Crystal; Case; Method; Remark; Result
a-InGaZnO₄; reaction Ga-O + H2 → Ga-H + H-O of one molecule with one Ga-O bond, lowest found in a search over such bonds; r2SCAN on r2SCAN+rVV10 geometries; "the same calculation in r2SCAN+rVV10 missed its lab check on reaction energies; a learned potential made the glass; the search is unsure in glasses with a metal; reducing the cations instead may be far more favourable"; energy of the product minus that of the free molecule plus the empty glass -0.04 eV
amorphous SiO2 with 4.1 OH per nm²; "reaction O-[C6H15Si]* + Hf(NMe2)4 → O-Hf(NMe2)3* + [C6H15Si]NMe2 (Hf(NMe2)4 = tetrakis(dimethylamido)hafnium) at a full inhibitor layer of butyl(dimethylamino)dimethylsilane (bound by SiMe2(nBu)(NMe2) + H* → SiC6H15* + C2H7N; 2.1 per nm²), 1.45 nm² cell"; rev-vdW-DF2//r2SCAN+rVV10; "not checked against measurements; one patch of a glass that a learned potential made; the separated products may be too high; the slab has a lower form"; reaction energy from the separated reactants to the separated products 0.36 eV
hydroxylated monoclinic ZrO2(-111), with 4.5 bridging OH per nm²; reaction OH* + aniline → NHPh* + H2O, 1.33 nm² cell; HSE06-D3(BJ)//r2SCAN+rVV10; not checked against measurements; "energy change of reaction from isolated reactants to adsorbed products -1.41 eV; reaction energy from the separated reactants to the separated products -0.18 eV; product desorption energy 1.22 eV"
the reaction TiBr2* + H* → TiBr* + HBr* on Al-terminated γ-TiAl(110); -; RPBE//rev-vdW-DF2; "this method puts whole depositions too far uphill; may include the slab's own magnetism"; reaction energy at infinite separation of the adsorbed species 2.21 eV
Si(001)-(2×1):H surface with SB steps of the rebonded type, bare only at the reaction site; reaction Si3H8(g) → Si2H5* + SiH3* (dissociative adsorption) at the two atoms of the upper terrace's last dimer (bare Si and bare Si), 4.73 nm² cell; HSE06-D3(BJ)//r2SCAN+rVV10 with a ωB97M-V cluster correction; not checked against measurements; reaction energy with the separated reactants as the zero of energy, to the product -2.81 eV
SiH₂F₂(a) → SiH₂F(a) + F(a) on the Mo(110) facet; -; r2SCAN+rVV10//rev-vdW-DF2; not checked against measurements; reaction energy at infinite separation of the adsorbed species 0.00 eV
PF₃* ⟶ PF₂* + F* at the Si-terminated (011) facet of IrSi (lattice constants b < a < c); -; RPBE//rev-vdW-DF2; not checked against measurements; reaction energy at infinite separation of the adsorbed species -1.17 eV
the reaction Ir(acac)(CO)2* → Ir(acac)(CO)* + CO* on Ir(111); acac: acetylacetonate; rev-vdW-DF2; this method puts whole depositions too far uphill; reaction energy at infinite separation of the adsorbed species -0.07 eV
Cu₂O(100) with 5.6 bridging OH/nm² (model of native copper oxide); reaction O-H* + CoCp(CO)2 → O-Co(CO)2* + CpH (CoCp(CO)2 = dicarbonyl(cyclopentadienyl)cobalt), 1.43 nm² cell; r2SCAN+rVV10; "not checked against measurements; a structure isn't fully relaxed"; "reaction energy from the separated reactants to the separated products 1.09 eV; product desorption energy 0.86 eV"
Al(CH₃)₃F(a) → Al(CH₃)₃(a) + F(a) on the Ru(0001) facet; -; rev-vdW-DF2; "this method puts whole depositions too far uphill; a bond is so stretched that an adsorbate may be little more than its pieces; a pose with a barely broken bond is lower"; reaction energy at infinite separation of the adsorbed species 1.46 eV
the reaction Si(CH3)(OC(CH3)(CHC(CH3)(O)))* → SiOC(CH3)(CHC(CH3)(O))* + CH3* on Co(0001); -; r2SCAN+rVV10//rev-vdW-DF2; not checked against measurements; reaction energy at infinite separation of the adsorbed species 0.80 eV
B2* ⟶ 2 B* on Al₃Ti(110) with Al termination; -; r2SCAN+rVV10//rev-vdW-DF2; "not checked against measurements; the surface itself rearranges"; reaction energy at infinite separation of the adsorbed species 2.12 eV